Ti segregated to the coincidence interface between Cu(111) and N-terminated wurtzite AlN(000-1), interfacial solute density of one atom per 0.72 nm², 13:9 surface cells in coincidence at 13.9°, AlN side strained by -2.2% and -2.2% by DFT-PBEsol (remark: the same calculation in r2SCAN missed its lab check; an idealized interface, with no sites tried inside the AlN; the fracture surfaces are metastable; the conductor would break within itself first; includes a transfer of charge that parted faces wouldn't have) -> solute-induced change in the work of separation per solute atom in the Rice-Wang model, solute on the AlN side after fracture (negative = embrittling) -4.69 eV
Si(100)-(2×1) surface with one OH and one H per dimer and all OH groups aligned on one side of the row, reaction OH* + aniline → NHPh* + H2O, A = 1.18 nm² per cell by rev-vdW-DF2//r2SCAN+rVV10 (remark: not checked against measurements) -> adsorbed-product state energy with respect to the isolated reactants -0.31 eV, E(separated products) − E(separated reactants) 0.28 eV, reaction energy for desorption of the gaseous product 0.59 eV
zinc-blende InP (F-43m, cubic), Pt dopant on an In site by DD-RSH-CAM -> minimum Pt–P interatomic distance in charge state +1 2.31 Å, Pt off-site displacement, q = +1 0.18 Å, minimum Pt–P interatomic distance in charge state 0 2.34 Å, Pt off-site displacement, q = 0 0.11 Å, minimum Pt–P interatomic distance in charge state -1 2.31 Å, Pt off-site displacement, q = -1 0.02 Å
B-substituted wurtzite AlN (25% of all cation sites) with substitution limited to every second c-plane cation layer, relaxed lattice, Al$_{36}$B$_{12}$N$_{48}$ simulation cell by r2SCAN+rVV10 -> cell volume per cation 18.66 Å3, c/a axial ratio 1.583, u$_{avg}$ (wurtzite internal parameter) 0.3765
elementary step *MoF$_{6}$ + *SiH$_{3}$ → *MoF$_{5}$ + *SiH$_{3}$F on the Mo(110) surface by harmonic transition-state theory on r2SCAN+rVV10//rev-vdW-DF2 (remark: the same calculation in rev-vdW-DF2 missed its lab check on barriers; an adsorbed state has a lower form, perhaps behind a barrier; only an estimate, as no saddle converged) -> log10 of the forward rate coefficient in s⁻¹ per surface site at 200 °C, for unit coverages of the reactants -0.2, log10 of the forward rate coefficient in s⁻¹ per surface site at 300 °C, for unit coverages of the reactants 2.0, log10 of the forward rate coefficient in s⁻¹ per surface site at 400 °C, for unit coverages of the reactants 3.6
second transition state in the aqueous cleavage of the Si-Si bond of SiH(GeH3)(SiH3)-SiH3 (a cluster model of SiGe) by HF, 3 further explicit waters, etchant at 1 mol/L, associative path; at this point: Si-Si breaks and H transfer by B3LYP-D4/C-PCM -> Si–Si_LG distance (LG: leaving group) 3.341 Å, imaginary frequency magnitude 337 1/cm
gaseous AlHF2, name: difluorohydridoaluminium by r2SCAN-D4//ωB97X-D3(BJ) (remark: not checked against measurements) -> adiabatic electron affinity 0.66 eV, vertical photodetachment energy of the anion 1.60 eV
reaction Rh(C2H4)2(Cp)* → Rh(cyclo[CCHCHCHCH])(C2H4)2* + H* on Rh(211) by optB88-vdW//rev-vdW-DF2 (remark: this method puts whole depositions too far uphill) -> energy change of the surface reaction, each species adsorbed on its own -1.27 eV